Simulation summary

crystal, symmetry, theory, result
YSc2AlN, P4/mmm, r2SCAN, imaginary part of the interband dielectric function at 3 eV 12; imaginary part of the interband dielectric function at 5 eV 5.7
NiCu3Al4, P4/mmm, r2SCAN, imaginary part of the interband dielectric function at 0.5 eV 42; imaginary part of the interband dielectric function at 0.75 eV 24; imaginary part of the interband dielectric function at 1 eV 32; imaginary part of the interband dielectric function at 1.25 eV 39; imaginary part of the interband dielectric function at 1.5 eV 44; imaginary part of the interband dielectric function at 2 eV 31
YCo4Ga, F-43m, r2SCAN, imaginary part of the interband dielectric function at 3 eV 13; imaginary part of the interband dielectric function at 5 eV 10
CsCd4Sb3, P4/mmm, r2SCAN+rVV10, imaginary part of the interband dielectric function at 0.5 eV 0.50; imaginary part of the interband dielectric function at 0.75 eV 0.35; imaginary part of the interband dielectric function at 1 eV 1.1; imaginary part of the interband dielectric function at 1.25 eV 2.5; imaginary part of the interband dielectric function at 1.5 eV 3.3; imaginary part of the interband dielectric function at 2 eV 15
La2Ir3PtGe4, P-4m2, r2SCAN, imaginary part of the interband dielectric function at 3 eV 12; imaginary part of the interband dielectric function at 5 eV 9.4
Cr2AlB6, P6/mmm, r2SCAN, imaginary part of the interband dielectric function at 3 eV 12; imaginary part of the interband dielectric function at 5 eV 8.5
ordered SnSe0.8S0.2, I4/mmm, r2SCAN+rVV10, imaginary part of the interband dielectric function at 3 eV 18; imaginary part of the interband dielectric function at 5 eV 4.5
Sr3Au4Sb2, C2/m, r2SCAN+rVV10, imaginary part of the interband dielectric function at 3 eV 8.7; imaginary part of the interband dielectric function at 5 eV 7.1
Zn3Al2, Fddd, r2SCAN, imaginary part of the interband dielectric function at 0.5 eV 79; imaginary part of the interband dielectric function at 0.75 eV 23; imaginary part of the interband dielectric function at 1 eV 12; imaginary part of the interband dielectric function at 1.25 eV 11; imaginary part of the interband dielectric function at 1.5 eV 30; imaginary part of the interband dielectric function at 2 eV 52
MgIn8, I4/mmm, r2SCAN, imaginary part of the interband dielectric function at 0.5 eV 238; imaginary part of the interband dielectric function at 0.75 eV 114; imaginary part of the interband dielectric function at 1 eV 65; imaginary part of the interband dielectric function at 1.25 eV 45; imaginary part of the interband dielectric function at 1.5 eV 32; imaginary part of the interband dielectric function at 2 eV 14
YRuSi, Pnma, r2SCAN, imaginary part of the interband dielectric function at 3 eV 14; imaginary part of the interband dielectric function at 5 eV 9.5
Sc4NiAu2Zn, R-3m, r2SCAN, imaginary part of the interband dielectric function at 3 eV 7.9; imaginary part of the interband dielectric function at 5 eV 8.1